monoclinic CoNiAu2Sn4 [P2/m, #10], +3% biaxial strain in the (100) plane, other dimensions held by PBEsol => density of states within about 0.2 eV of the Fermi level 0.532 states/eV per atom, energy relative to the unstrained cell 24.45 meV/atom, mean in-plane stress, positive in tension 6.474 GPa
hcp Fe [P63/mmc], +1.5% biaxial strain in the (0001) plane by optB88-vdW => density of states within about 0.2 eV of the Fermi level 1.268 states/eV per atom, mean Fermi velocity 3.581 10⁵ m/s, energy relative to the unstrained cell 9.951 meV/atom, mean in-plane stress, positive in tension 8.258 GPa
Ga3PAsSb [P3m1] by PBEsol => density of states within about 0.2 eV of the Fermi level 0.030 states/eV per atom
tetragonal Pb2CuO2Cl2 [I4/mmm, #139], on the lattice of Ca2CuO2Cl2 by rev-vdW-DF2 => density of states within about 0.2 eV of the Fermi level 0.132 states/eV per atom
tetragonal SnGeSi2N4 [I-4, #82] by revTPSS => density of states within about 0.2 eV of the Fermi level 0.135 states/eV per atom
trigonal Si2GeSn [P3m1, #156] by LDA => density of states within about 0.2 eV of the Fermi level 0.069 states/eV per atom
tetragonal TiHfC2 [P4/mmm, #123] by LDA => density of states within about 0.2 eV of the Fermi level 0.147 states/eV per atom
trigonal Re2SSe2Te [P3m1, #156] by PBE => density of states within about 0.2 eV of the Fermi level 0.742 states/eV per atom